monoclinic GaLa2MoO6 in P21/c | DFT-r2SCAN | magnetic moment 0.0 μ_B/atom
cubic RuSSb in F-43m | DFT-PBE | magnetic moment 0.0 μ_B/atom
cubic AlFe2W in Fm-3m | DFT-r2SCAN | magnetic moment 0.0 μ_B/atom
tetragonal BaCrO4 (barium chromate(VI)) in I41/a | DFT-r2SCAN | magnetic moment 0.0 μ_B/atom
tetragonal CuO16Pt11 in I-42m | DFT-r2SCAN (remark: the magnetic order is undecided) | magnetic moment 0.0 μ_B/atom
KFeF4 in Cmcm | DFT-HSE06 | magnetic moment 0.0 μ_B/atom
tetragonal CrLi5S3 in P4/nmm | DFT-r2SCAN | magnetic moment 0.0 μ_B/atom
tetragonal Ga2InOs in P42nm | DFT-r2SCAN | magnetic moment 0.0 μ_B/atom
rhombohedral LiLuO2 in R-3m | DFT-r2SCAN | magnetic moment 0.0 μ_B/atom
Fe2O3 in Cmc21 | DFT-PBE | magnetic moment 0.0 μ_B/atom [observed: Fe2O3 (γ, Fd-3m): saturation moment per atom = 0.48 μB (per Fe8/3O4 formula unit)]
RaNpO3 in Imma | DFT-PBE | magnetic moment 0.6 μ_B/atom
hexagonal B2Pt3U in P6/mmm | DFT-PBE | magnetic moment 0.5 μ_B/atom